Calculated properties

| formula | symmetry | case | method | calculated band gap [eV] | expt. |
|---|---|---|---|---|---|
| AgTlS₂ | I4̄2d, no. 122 | - | hybrid DFT (HSE06) | 0.56 | AgTlS2 (phase not stated): band gap 1.1 eV |
| NbCr₂Se₆ | C2/m, no. 12 | 2D sheet, 2-layer stack | hybrid DFT (HSE06) | 0.00 | - |